{"compound": "gaseous AlEt2Cl⁺", "system": "doublet, cation of: chlorodiethylaluminium", "method": "ωB97X-D3(BJ)", "Hirshfeld charge q(Al) [e]": 0.67, "least positive Hirshfeld charge on one ethyl ligand [e]": 0.06, "most positive Hirshfeld charge on one ethyl ligand [e]": 0.38, "Hirshfeld charge q(Cl) [e]": -0.10, "Hirshfeld spin population on the Al atom": 0.12, "lowest Hirshfeld spin population on one ethyl ligand": 0.15}
{"compound": "gaseous AlMe2(nBu)⁻", "system": "doublet, anion of: butyldimethylaluminium", "method": "ωB97X-D3(BJ)", "remark": "the ion is at best metastable", "Hirshfeld charge q(Al) [e]": 0.08, "Hirshfeld charge per methyl ligand [e]": -0.35, "Hirshfeld charge on the butyl ligand [e]": -0.38, "Hirshfeld spin population on the Al atom": 0.74, "Hirshfeld spin density on each methyl ligand": 0.08, "Hirshfeld spin population on the butyl ligand": 0.10}
{"compound": "gaseous Al(SH)3", "system": "name: tris(sulfanyl)aluminium", "method": "ωB97X-D3(BJ)", "Hirshfeld charge q(Al) [e]": 0.42, "Hirshfeld charge per sulfanyl ligand [e]": -0.14}
{"compound": "gaseous AlH2(NEtMe2)⁻", "system": "singlet, anion of: (ethyldimethylamine)dihydridoaluminium", "method": "ωB97X-D3(BJ)", "Hirshfeld charge q(Al) [e]": -0.41, "Hirshfeld charge per terminal H on the central Al atom [e]": -0.26, "Hirshfeld charge on the ethyldimethylamine ligand [e]": -0.07}
{"compound": "gaseous AlMe2(SiH3)⁻", "system": "doublet, anion of: dimethyl(silyl)aluminium", "method": "ωB97X-D3(BJ)", "Hirshfeld charge q(Al) [e]": 0.06, "Hirshfeld charge per methyl ligand [e]": -0.33, "Hirshfeld partial charge on the silyl ligand [e]": -0.39, "Hirshfeld spin population on the Al atom": 0.71, "Hirshfeld spin density on each methyl ligand": 0.07, "net spin on the silyl (SiH₃) ligand in the Hirshfeld scheme": 0.14}
{"compound": "gaseous AlF2(NH2)⁺", "system": "doublet, cation of: amidodifluoroaluminium", "method": "ωB97X-D3(BJ)", "Hirshfeld charge q(Al) [e]": 1.00, "per-atom F Hirshfeld charge [e]": -0.24, "total Hirshfeld charge of the coordinated NH2 group [e]": 0.48, "Hirshfeld spin population on the Al atom": 0.06, "Hirshfeld spin population on each F atom": 0.00, "Hirshfeld-integrated spin density on the amide (NH2) ligand": 0.94}
{"compound": "gaseous AlMe2(CH2Ph)", "system": "name: (benzyl)dimethylaluminium", "method": "ωB97X-D3(BJ)", "Hirshfeld charge q(Al) [e]": 0.55, "Hirshfeld charge per methyl ligand [e]": -0.19, "Hirshfeld charge on the benzyl ligand [e]": -0.17}
{"compound": "gaseous AlMe2(hfac)", "system": "name: (hexafluoroacetylacetonato)dimethylaluminium", "method": "ωB97X-D3(BJ)", "Hirshfeld charge q(Al) [e]": 0.52, "Hirshfeld charge per methyl ligand [e]": -0.20, "Hirshfeld charge on the hexafluoroacetylacetonato ligand [e]": -0.12}
{"compound": "gaseous AlEtCl2⁻", "system": "doublet, anion of: dichloro(ethyl)aluminium", "method": "ωB97X-D3(BJ)", "Hirshfeld charge q(Al) [e]": 0.10, "total Hirshfeld charge of the C₂H₅ ligand [e]": -0.36, "per-atom Cl Hirshfeld charge [e]": -0.37, "Hirshfeld spin population on the Al atom": 0.76, "Hirshfeld spin population on the ethyl ligand": 0.11, "Hirshfeld spin population on each Cl atom": 0.07}
{"compound": "gaseous Al(NEtMe)3⁻", "system": "doublet, anion of: tris(ethylmethylamido)aluminium", "method": "ωB97X-D3(BJ)", "remark": "the ion is at best metastable", "Hirshfeld charge q(Al) [e]": 0.21, "Hirshfeld charge on each ethylmethylamido ligand [e]": -0.41, "Hirshfeld spin population on the Al atom": 0.69, "Hirshfeld spin population on each ethylmethylamido ligand": 0.11}
{"compound": "gaseous AlMe2(NH3)⁻", "system": "singlet, anion of: amminedimethylaluminium", "method": "ωB97X-D3(BJ)", "Hirshfeld charge q(Al) [e]": -0.31, "Hirshfeld charge per methyl ligand [e]": -0.41, "Hirshfeld charge of the ammine ligand [e]": 0.12}
{"compound": "gaseous AlH2(NHMe)", "system": "name: dihydrido(methylamido)aluminium", "method": "ωB97X-D3(BJ)", "Hirshfeld charge q(Al) [e]": 0.50, "Hirshfeld charge per terminal H on the central Al atom [e]": -0.16, "Hirshfeld charge on the methylamido ligand [e]": -0.18}
{"compound": "gaseous AlH2(iPr)⁺", "system": "doublet, cation of: dihydrido(isopropyl)aluminium", "method": "ωB97X-D3(BJ)", "Hirshfeld charge q(Al) [e]": 0.67, "Hirshfeld charge per terminal H on the central Al atom [e]": -0.10, "Hirshfeld (stockholder) charge of the propan-2-yl group [e]": 0.52, "Hirshfeld spin population on the Al atom": 0.16, "unpaired spin population on each terminal H of the central Al from Hirshfeld analysis": 0.02, "Hirshfeld spin population on the isopropyl ligand": 0.80}
{"compound": "gaseous AlH2(iPr)", "system": "name: dihydrido(isopropyl)aluminium", "method": "ωB97X-D3(BJ)", "Hirshfeld charge q(Al) [e]": 0.51, "Hirshfeld charge per terminal H on the central Al atom [e]": -0.17, "Hirshfeld (stockholder) charge of the propan-2-yl group [e]": -0.16}
{"compound": "gaseous AlBr3(thf)", "system": "name: tribromo(tetrahydrofuran)aluminium", "method": "ωB97X-D3(BJ)", "Hirshfeld charge q(Al) [e]": 0.34, "lowest Br Hirshfeld atomic charge [e]": -0.23, "maximum Hirshfeld partial charge among the Br atoms [e]": -0.22, "Hirshfeld charge on the tetrahydrofuran ligand [e]": 0.34}
{"compound": "gaseous AlCl3(NCMe)⁻", "system": "doublet, anion of: (acetonitrile)trichloroaluminium", "method": "ωB97X-D3(BJ)", "Hirshfeld charge q(Al) [e]": 0.40, "per-atom Cl Hirshfeld charge [e]": -0.33, "Hirshfeld charge on the acetonitrile ligand [e]": -0.41, "Hirshfeld spin population on the Al atom": 0.05, "Hirshfeld spin population on each Cl atom": 0.00, "Hirshfeld spin population on the acetonitrile ligand": 0.94}
{"compound": "gaseous Al(SiH3)3⁺", "system": "doublet, cation of: tris(silyl)aluminium", "method": "ωB97X-D3(BJ)", "Hirshfeld charge q(Al) [e]": 0.46, "least positive Hirshfeld charge on one silyl ligand [e]": 0.11, "most positive Hirshfeld charge on one silyl ligand [e]": 0.22, "Hirshfeld spin population on the Al atom": 0.30, "lowest Hirshfeld spin population on one silyl ligand": 0.01, "highest Hirshfeld spin population on one silyl ligand": 0.35}
{"compound": "gaseous AlEt3", "system": "name: triethylaluminium", "method": "ωB97X-D3(BJ)", "Hirshfeld charge q(Al) [e]": 0.57, "Hirshfeld charge q(Et) of each ethyl ligand [e]": -0.19}
{"compound": "gaseous AlH(SMe)⁻", "system": "singlet, anion of: hydrido(methanethiolato)aluminium", "method": "ωB97X-D3(BJ)", "Hirshfeld charge q(Al) [e]": -0.28, "q_Hirshfeld(terminal H on central Al) [e]": -0.26, "Hirshfeld charge on the methanethiolato ligand [e]": -0.46}
{"compound": "gaseous AlH2(OH)", "system": "name: dihydrido(hydroxo)aluminium", "method": "ωB97X-D3(BJ)", "Hirshfeld charge q(Al) [e]": 0.56, "Hirshfeld charge per terminal H on the central Al atom [e]": -0.15, "net Hirshfeld charge of the hydroxide ligand [e]": -0.24}
{"compound": "gaseous Al(Me-amd)", "system": "name: (N,N'-dimethylacetamidinato)aluminium", "method": "ωB97X-D3(BJ)", "Hirshfeld charge q(Al) [e]": 0.10, "Hirshfeld charge on the N,N'-dimethylacetamidinato ligand [e]": -0.10}
{"compound": "gaseous AlBr3(SMe2)", "system": "name: tribromo(dimethyl sulfide)aluminium", "method": "ωB97X-D3(BJ)", "Hirshfeld charge q(Al) [e]": 0.29, "per-atom Br Hirshfeld charge [e]": -0.21, "Hirshfeld charge on the dimethyl sulfide ligand [e]": 0.35}
{"compound": "gaseous AlMe3(OMe2)⁺", "system": "doublet, cation of: (dimethyl ether)trimethylaluminium", "method": "ωB97X-D3(BJ)", "Hirshfeld charge q(Al) [e]": 0.56, "least positive Hirshfeld charge on one methyl ligand [e]": -0.11, "most positive Hirshfeld partial charge among the CH3 ligands [e]": 0.24, "Hirshfeld charge on the dimethyl ether ligand [e]": 0.43, "Hirshfeld spin population on the Al atom": 0.12, "minimum Hirshfeld spin population of an individual coordinated methyl group": 0.05}
{"compound": "gaseous AlPhCl⁻", "system": "singlet, anion of: chloro(phenyl)aluminium", "method": "ωB97X-D3(BJ)", "Hirshfeld charge q(Al) [e]": -0.11, "Hirshfeld charge on the phenyl ligand [e]": -0.49, "Hirshfeld charge q(Cl) [e]": -0.40}